First-principles data

Compound  Space group  Case  Method  Remark  Result
BiScS3  No. 62  (100) surface, slab: large  the study of adsorption in HSE06+D4 (starting from r²SCAN+rVV10's structures)  at this coverage  energy change on hydrogen adsorption using the HSE06 hybrid functional with Grimme's D4 dispersion 0.21 eV
K2VSbSeS4  No. 62  (011) surface, slab: large  the study of adsorption in HSE06+D4 (starting from r²SCAN+rVV10's structures)  -  energy change on hydrogen adsorption using the HSE06 hybrid functional with Grimme's D4 dispersion -0.15 eV
TiCu3  No. 194  (0001) surface  the study of adsorption in HSE06+D4 (starting from r²SCAN's structures)  on one of two sides that nearly tie  energy change on hydrogen adsorption using the HSE06 hybrid functional with Grimme's D4 dispersion -0.19 eV; E_ads(H) − E_ads(OH) (HSE06+D4) 0.20 eV
KPtVS4  P42/mnm  (001) surface, slab: large  the study of adsorption in HSE06+D4 (starting from r²SCAN+rVV10's structures)  -  energy change on hydrogen adsorption using the HSE06 hybrid functional with Grimme's D4 dispersion 0.25 eV
Mo4PdAuN2  No. 10  (001) surface  the study of adsorption in HSE06+D4 (starting from r²SCAN's structures)  -  energy change on hydrogen adsorption using the HSE06 hybrid functional with Grimme's D4 dispersion -0.37 eV
Ni2Pt4Si3  No. 139  (103) surface  the study of adsorption in HSE06+D4 (starting from r²SCAN's structures)  -  energy change on hydrogen adsorption using the HSE06 hybrid functional with Grimme's D4 dispersion -0.12 eV; energy change on sulfur adsorption using the HSE06 hybrid functional with Grimme's D4 dispersion -1.00 eV; HSE06-D4 adsorption energy of H relative to that of S 0.88 eV
Pd4Sb  No. 2  (010) surface  the study of adsorption in HSE06+D4 (starting from r²SCAN's structures)  -  energy change on hydrogen adsorption using the HSE06 hybrid functional with Grimme's D4 dispersion -0.74 eV; energy change on sulfur adsorption using the HSE06 hybrid functional with Grimme's D4 dispersion -1.36 eV; HSE06-D4 adsorption energy of H relative to that of S 0.62 eV
Cs3InO3  No. 2  (10-1) surface  the study of adsorption in HSE06+D4 (starting from r²SCAN's structures)  at this coverage  energy change on hydrogen adsorption using the HSE06 hybrid functional with Grimme's D4 dispersion -0.09 eV
Sc5Ni8B6C7  No. 139  (001) surface  the study of adsorption in HSE06+D4 (starting from r²SCAN's structures)  -  energy change on hydrogen adsorption using the HSE06 hybrid functional with Grimme's D4 dispersion -0.28 eV; HSE06-D4 adsorption energy of CO -0.88 eV; E_ads(H) − E_ads(CO) (HSE06+D4) 0.60 eV
NbV5C3  C2/m  (10-1) surface  the study of adsorption in HSE06+D4 (starting from r²SCAN's structures)  -  energy change on hydrogen adsorption using the HSE06 hybrid functional with Grimme's D4 dispersion -1.41 eV
CdGa2SiP4  No. 121  (102) surface, slab: large  the study of adsorption in HSE06+D4 (starting from r²SCAN's structures)  -  energy change on hydrogen adsorption using the HSE06 hybrid functional with Grimme's D4 dispersion -0.22 eV
Ti3TaRu3Cu2  No. 107  (001) surface  the study of adsorption in HSE06+D4 (starting from r²SCAN's structures)  -  energy change on hydrogen adsorption using the HSE06 hybrid functional with Grimme's D4 dispersion -1.15 eV; HSE06-D4 adsorption energy of CO -4.90 eV; E_ads(H) − E_ads(CO) (HSE06+D4) 3.75 eV
barium diselenide  No. 15  (10-1) surface, slab: large  the study of adsorption in HSE06+D4 (starting from r²SCAN+rVV10's structures)  -  energy change on hydrogen adsorption using the HSE06 hybrid functional with Grimme's D4 dispersion 0.69 eV
Ir7N2  No. 164  (0001) surface  the study of adsorption in HSE06+D4 (starting from r²SCAN+rVV10's structures)  -  energy change on hydrogen adsorption using the HSE06 hybrid functional with Grimme's D4 dispersion -1.43 eV
W3Re2C4  No. 194  (10-10) surface  the study of adsorption in HSE06+D4 (starting from r²SCAN's structures)  -  energy change on hydrogen adsorption using the HSE06 hybrid functional with Grimme's D4 dispersion -1.37 eV; energy change on chlorine adsorption using the HSE06 hybrid functional with Grimme's D4 dispersion -2.42 eV; HSE06-D4 adsorption energy of H relative to that of Cl 1.04 eV